| Compound | Symmetry | Case | Theory | Quadrupole coupling eQVzz/h of ¹¹B [MHz] | Net spin on the atom (in its Voronoi cell) [electrons] |
|---|---|---|---|---|---|
| h-BN | P63/mmc | C on B's site, at the measured lattice, charge 0, spin 1/2, about C3v symmetry, nucleus: B with 3 N at 1.44 Å, 4.34 Å from the atom with the most spin, mean of 3 alike | r²SCAN on HSE06 geometries | 3.70 | 0.007 |